Crystal	Symmetry	Case	Method	Change of the net moment by a vacancy [μB]
TlNbO4 (thallium niobium oxide)	P2/c	neutral Nb vacancy	r2SCAN meta-GGA	1
Fe3Co	P4/mmm	neutral Fe vacancy	r2SCAN meta-GGA	-1.48
BaGd2MgO5 (barium gadolinium magnesium oxide)	Immm	neutral Gd vacancy	r2SCAN meta-GGA	6
Ge1 Sc1 Te3	R-3	neutral Ge vacancy	r²SCAN+rVV10	0.00
Ag2 Ge1 S1 Se2	Cmc21	neutral Ag vacancy	r²SCAN+rVV10	0.00
ZnAl10O16	R3m	neutral O vacancy	r2SCAN meta-GGA	0.00
Sc2InS4 (scandium indium sulfide)	Fd-3m	neutral S vacancy	r2SCAN meta-GGA	0.00
powellite (CaMoO4)	-	neutral O vacancy	r2SCAN meta-GGA	0.00
orthorhombic perovskite ScCrO3	-	neutral Sc vacancy	r2SCAN meta-GGA	1.32
C2 Cd1 O6 Zn1	R-3	neutral O vacancy	r2SCAN meta-GGA	0.00
orthorhombic AgInS2	-	neutral S vacancy	r2SCAN meta-GGA	0.00
ZnMoN2 (zinc molybdenum nitride)	P63mc	neutral N vacancy	r2SCAN meta-GGA	1
Pt	Fm-3m	neutral single vacancy	r²SCAN+rVV10	0.00
diopside (CaMgSi2O6)	C2/c	neutral O vacancy	r2SCAN meta-GGA	0.00
Sr5Au2O8 (strontium gold oxide)	I4/mmm	neutral Sr vacancy	r2SCAN meta-GGA	0.77
GaTi8N4 (gallium titanium nitride)	I4/m	neutral N vacancy	r2SCAN meta-GGA	0.00
Ni2TiIn intermetallic	Fm-3m	neutral Ni vacancy	r2SCAN meta-GGA	0.00
F5 Li1 Si1	C2/c	neutral Si vacancy	r²SCAN+rVV10	0.00
stannite CuZn2GaSe4	I-42m	neutral Se vacancy	HSE06 hybrid DFT	0.00
MgZnTe2	P-4m2	neutral Zn vacancy	r2SCAN meta-GGA	0.00
BaAgInSn2	I4mm	neutral Sn vacancy	r²SCAN+rVV10	0.00
B1 Eu1 N1	Cmcm	neutral N vacancy	r2SCAN meta-GGA	0.79
TiV2C3 (titanium vanadium carbide)	C2/m	neutral C vacancy	r2SCAN meta-GGA	0.00
CsZnP (cesium zinc phosphide)	P63/mmc	neutral Zn vacancy	r2SCAN meta-GGA	1.29